First-principles data

formula	space group	case	theory	remark	result
ZnInGaO4	R3m	interstitial Li, ordered model, charge +1, no free-carrier scattering, 1e20 defects/cm³, averaged over directions	HSE06 (partly with r²SCAN force constants) + T-matrix and Boltzmann transport	the same calculation in r2SCAN missed its lab check on dopants that give free carriers; the defect's scattering is probably a little low; the real, disordered material conducts heat much less well	lattice thermal conductivity κL at 300 K with the defect modeled as a massless force-constant perturbation 22.4 W/m-K
Si vacancy close to the SiO2/4H-SiC interface, SiO2 covering both polar faces of the 4H-SiC	-	in 4H-SiC, 1.3 Å from C-face SiO2/4H-SiC(000-1) interface 2, site coordinated by 4 C	HSE06 hybrid DFT	one site in one model; the defect moves or rebonds away from this site; this method missed its lab check	+2/+1 CTL referenced to the 4H-SiC VBM 1.19 eV; +2/+1 transition level below the CBM of 4H-SiC 1.94 eV; Et − Ev (+2/+1), a-SiO2 3.56 eV; EC − Et (+2/+1, a-SiO2) 3.91 eV; +1/-1 CTL referenced to the 4H-SiC VBM 2.55 eV; +1/-1 transition level below the CBM of 4H-SiC 0.58 eV
In-doped polar orthorhombic ZrO2 (Pca2₁) with In on 6.25% of cation sites and charge-compensating vacancies on 1.56% of O sites	-	Zr30In2O63 SQS (one configuration), (111) film, in-plane strain 0% biaxial, single domain, long axis labelled 1, polarization axis labelled 3 with its sense taken from the fluorite parent	DFT-LDA	not checked against measurements	elastic constant C44 81 GPa; elastic constant C55 82 GPa; elastic constant C66 114 GPa
acetylacetone (enol) adsorbed on bare monoclinic HfO2(001)	-	coverage 0.95 per nm², intact	r²SCAN+rVV10	the surface is metastable, as it has a lower form; at best metastable, as a reacted form is lower in r2SCAN+rVV10; a bond of the surface opens	E_slab+ads − E_slab − E_ads,free -2.82 eV
O-transfer step from adsorbed CCO to the Ru(10-11) surface, CCO* → C2* + O*	-	-	harmonic transition-state theory on rev-vdW-DF2	this method missed its lab check on barriers	log10 of the forward rate constant in s⁻¹ at 200 °C -3.1; log10 of the forward rate constant in s⁻¹ at 300 °C -0.5; log10 of the forward rate constant in s⁻¹ at 400 °C 1.4; log10 of the reverse reaction rate per site in s⁻¹ at unit coverages and 300 °C -1.5
rock salt GaN with Mg on 33.3% of the cation sites and Ta on 16.7% of the cation sites	-	stress-free, one quasi-random Ga24Mg16Ta8N48 cell	r²SCAN+rVV10	not checked against measurements	unit-cell edge length a 4.299 Å
reaction Ni(CH3N(CH3)CHCH(CH3)O)(dmap)* → Ni(dmap)* + CH3N(CH3)CHCH(CH3)O* on Ni/Si-terminated NiSi(111)	-	dmap: 1-dimethylamino-2-propoxide	harmonic transition-state theory on RPBE//rev-vdW-DF2	the saddle has no imaginary mode on a rigid slab; the barrier may be too low, as DFT didn't follow the whole path	log10 of the forward rate constant in s⁻¹ at 200 °C 11.6; log10 of the forward rate constant in s⁻¹ at 300 °C 11.9; log10 of the forward rate constant in s⁻¹ at 400 °C 12.0; log10 of the reverse reaction rate per site in s⁻¹ at unit coverages and 300 °C -1.1
gaseous ZnCl(NMe2)	-	name: chloro(dimethylamido)zinc	CCSD(T)//ωB97X-D3(BJ)	not checked against measurements	vertical ionization energy 8.18 eV; adiabatic ionization energy 8.00 eV; electron affinity E(optimized neutral) − E(optimized anion) 0.51 eV; vertical detachment energy (VDE) of the anion 1.82 eV
the aqueous cleavage of the Si-O bond of Si(CH2SiH3)(OH)2-OSiH3 (a cluster model of a low-k film or a silane's monolayer) by F⁻	-	3 further explicit waters, etchant at 1 mol/L, associative path	r²SCAN-D4/SMD//B3LYP-D4	this method missed its lab check	effective activation Gibbs energy at 25 °C (maximum rise above the lowest preceding minimum, reactants included) 57.9 kJ mol⁻¹; log10 of the per-bond transition state theory rate in s⁻¹ at 25 °C in 1 M etchant 2.7
a shorted capacitor of polar (Pca21) HfO2 (001) between Ta-ended TaN(111) electrodes	-	8 cation planes thick, rock-salt TaN strained to fit the film, abrupt single-domain model, polarization counted from cubic fluorite, planes counted from the interface that the polarization points away from	r²SCAN+rVV10	not checked against measurements; an electrode reconstructed	Fermi-level density of states of cation layer 7 0.015 per eV per cation; Fermi-level density of states of cation layer 8 0.27 per eV per cation
the gas-phase dissociative electron attachment e⁻ + InH(NEtMe) → InH + NEtMe⁻	-	-	CCSD(T)//ωB97X-D3(BJ)	not checked against measurements	thermochemical threshold Eth(0 K) 0.48 eV
clean RuAl(110) surface	-	Cl atom (in Cl2MoO2; bonded to Mo, and to Ru of the surface) of reacted MoO2Cl2 (split into Cl2MoO (on Al and Ru) and O (on Al and Ru)), surface coverage 1.00 nm⁻²	RPBE ΔSCF on r²SCAN+rVV10 geometries	its lab check passed, but had no case like this; other products may be lower	Cl 2p3/2 binding energy (referenced to the Fermi level, calibrated to one measured line) 198.83 eV
Si(110), with one H on each top Si atom	-	reaction Si-H* + PH2(tBu) → Si-PH(tBu)* + H2 (PH2(tBu) = (tert-butyl)phosphine), 1.25 nm² cell, gas at 10 Pa	transition-state theory on rev-vdW-DF2//r²SCAN+rVV10	this method missed its lab check on sticking probabilities; with estimated vibrations	activation energy for reaction out of the adsorbed state from the Arrhenius equation at 250 °C 1.78 eV; log10 of the surface reaction rate constant relative to the adsorbed state, k in s⁻¹, T = 250 °C -5.2; log10 kr (reverse reaction, kr in s⁻¹) at 250 °C -4.5; lg of the reactive collision probability at the surface at 250 °C -19.1
molybdenum disilicide	I4/mmm, tetragonal	Mo on the Si site	r²SCAN + defect scattering theory	not checked against measurements; only the initial slope, as a whole at.% may add far less; may not be converged with the cell's size; it's magnetic in only some functionals	average residual resistivity per at.% over crystal directions, dilute limit 39.4 μΩ cm per at.%; dρ_0,a/dc (c → 0) 42.1 μΩ cm per at.%; dilute-limit defect resistivity per at.% for current along c 34.2 μΩ cm per at.%
aqueous [Ru(OH)4(H2O)2]	-	octahedral, triplet	B3LYP-D4/C-PCM with no outer waters	-	highest vibrational wavenumber in the harmonic approximation 3803 cm^-1
aqueous conversion of [HfCl3(H2O)5]⁺ (dodecahedral, singlet) to [HfCl3(H2O)4]⁺ (pentagonal bipyramidal, singlet)	-	any H2O consumed or released counted as liquid water	ωB97M-V/SMD//B3LYP-D4 with no outer waters	not checked against measurements	change in standard Gibbs free energy at 25 °C -14.0 kJ mol⁻¹